Computed values

Within r2SCAN, Heusler Pd2HfAl is found to have a calculated band gap of 0.00 eV. In the lab, it shows a band gap of 0 eV (L2_1, a metal, no gap).